DFT results

formula	symmetry	theory	K_0 [GPa]
HfWTi2Si4	Pmm2	SevenNet-l3i5 (machine-learned potential)	139